First-principles data

r2SCAN meta-GGA predicts that ZnGaON in Pmc21 has a Fröhlich α (electrons) of 0.618, a binding energy of the electron polaron of 46 meV, an e⁻ polaron eff. mass of 0.21 m₀, a hole Fröhlich parameter α_h of 1.81, a polaron binding energy E_p (holes) of 136 meV and a ⟨ħω_LO⟩ of 73 meV. r2SCAN meta-GGA gives TiAs2O7 in P2_1/c, #14 a Fröhlich α (electrons) of 5.34, a binding energy of the electron polaron of 460 meV and a ⟨ħω_LO⟩ of 79 meV.